First-principles data

Crystal; Space group; Functional; Result
GaAl3N4; Cm; r²SCAN; me* 0.28 m0
Sc4CdAs4S; R3m; GGA-PBE; calculated energy gap 1.41 eV
LiNa2CuTe2; P-6m2; GGA-PBEsol; atomic volume 23.7 Å³ per atom
HfSi2Ta; P4/mmm, #123; r²SCAN; "unit-cell edge length a 3.700 Å; cell length c 5.218 Å; crystal density 9.661 g/cc; mean NN distance 2.609 Å"